{"formula": "orthorhombic Au5Ag6Sn", "sg": "Immm, orthorhombic", "case": "(001) face, 6.1 Å film", "xc": "PET-MAD-S 1.6 (machine-learned potential)", "specific surface energy [J m⁻²]": 1.07}